r2SCAN+rVV10 gives the reaction Si-O + CH3OH → Si-OCH3 + H-O of one molecule with one Si-O bond in HfSiO$_4$ in non-crystalline form (lowest found in a search over such bonds) (remark: this method missed its lab check on reaction energies; a learned potential made the glass; the search is unsure in glasses with a metal) an energy change on reaction, starting from the free gas and the gas-free glass (negative when favoured) of -1.06 eV. r2SCAN+rVV10//rev-vdW-DF2 predicts that the reaction AlH2(N(CH3)3)* → AlH(N(CH3)3)* + H* on Al-terminated D023-ZrAl3(110) (remark: this method puts whole depositions too far uphill) has a ΔE$_r$ (each adsorbed species calculated separately) of 0.20 eV. rev-vdW-DF2 gives loss of one H atom from adsorbed CH$_3$CH$_2$CH to the surface, forming CH$_3$CH$_2$C* and H*, on Al-terminated Ni$_2$Al$_3$(10$\bar{1}$1) (remark: not checked against measurements) a ΔE$_r$ (each adsorbed species calculated separately) of -0.40 eV. RPBE//rev-vdW-DF2 gives the elementary step SiHOC(CF$_3$)(CHC(CF$_3$)(O))* → SiH* + hfac* over Rh(100) (hfac: hexafluoroacetylacetonate) (remark: not checked against measurements) a ΔE$_r$ (each adsorbed species calculated separately) of -0.59 eV. rev-vdW-DF2 predicts that cleavage of SiH$_3$CH$_3$* into SiH$_2$CH$_3$* + H* on a CoSi$_2$(111) slab terminated by Si and pre-covered by 5.4 CH$_3$ per nm² (1.12 nm² cell) (remark: not checked against measurements; the surface itself rearranges) has a ΔE$_r$ (each adsorbed species calculated separately) of -0.93 eV. r2SCAN+rVV10//rev-vdW-DF2 predicts that the dissociation of adsorbed SiH$_4$ to adsorbed SiH$_3$ and H on Ir(211) with 1.6 preadsorbed acetylacetonate ligands per nm² (1.82 nm² cell, acac: acetylacetonate) (remark: not checked against measurements; the layer rearranges into a lower form than its reference; it may split as it lands; a bond is so stretched that an adsorbate may be little more than its pieces; the layer rearranges into a higher form than its reference, and a lower one may exist; an adsorbed state may be short-lived; the layer has a lower arrangement that the search missed; the search may have missed a lower arrangement of the layer) has a ΔE$_r$ (each adsorbed species calculated separately) of -3.04 eV. rev-vdW-DF2//r2SCAN+rVV10 gives the etch step (*Si)Ge(OH)3 + H(g) → *Si• + GeH(OH)3(g) (H• breaking the last Ge-Si back bond, from the Ge side) on (111)-oriented silicon in which every top surface atom carries one H atom (1.15 nm² cell) (remark: not checked against measurements) an E$_{rxn}$ (non-interacting products minus non-interacting reactants) of -0.71 eV, a ΔE$_{rxn}$ from isolated reactants to adsorbed products (before desorption) of -1.02 eV and a desorption energy E$_{des}$ of the volatile product of 0.31 eV. rev-vdW-DF2//r2SCAN+rVV10 predicts that the reaction O-H* + O-Al(OiPr)2* → (O)2Al(OiPr)* + iPrOH (later ligand exchange; following O-H* + Al(OiPr)3 → O-Al(OiPr)2* + iPrOH; the grafted Al is bonded to one O and two OH of the surface) on hydroxylated α-Al2O3(0001), with 15.3 bridging OH per nm² (1.37 nm² cell) (remark: not checked against measurements) has a reaction energy ΔE with the products at infinite separation of 0.68 eV, an energy of reaction to the separated products at the best site found of 0.62 eV, an energy of reaction to the adsorbed products, without desorption of -0.16 eV and a volatile by-product desorption energy of 0.84 eV. r2SCAN+rVV10//rev-vdW-DF2 predicts that the reaction cyclo[CH(Si)CHCHCHCH]* → (Cp)* + Si* on Si/Ti-terminated Ti5Si3(0001) (remark: not checked against measurements; run without spin, with rev-vdW-DF2's change with spin added; the program warned about an electronic state) has a ΔE$_r$ (each adsorbed species calculated separately) of -1.19 eV. r2SCAN+rVV10//rev-vdW-DF2 predicts that the reaction Mo(HN(CH3)2)(N(CH3)2)2(NH2)* → Mo(N(CH3)2)2(NH2)* + HN(CH3)2* on Mo/N-terminated β-Mo2N(001) (remark: this method puts whole depositions too far uphill) has a ΔE$_r$ (each adsorbed species calculated separately) of -0.32 eV. RPBE//rev-vdW-DF2 gives the reaction W((CH3)3CN)2(N(CH3)2)2* → W((CH3)3CN)2(CH3NCH2)(N(CH3)2)* + H* on Si-terminated tetragonal WSi2(112) (remark: this method puts whole depositions too far uphill) a ΔE$_r$ (each adsorbed species calculated separately) of 0.02 eV. r2SCAN+rVV10 gives the etch step (*Ge)2(*GeI)GeI → the surface without it + GeI2(g) (GeI2 leaving, with its neighbour's I; once the site has reacted with 1 I2) on bare Ge(100), with buckled dimers (p(2×2)) (1.28 nm² cell) (remark: this method missed its lab check on desorption; for the first to leave a perfect terrace; its electronic state is in doubt) an overall reaction energy to the desorbed products of 4.22 eV.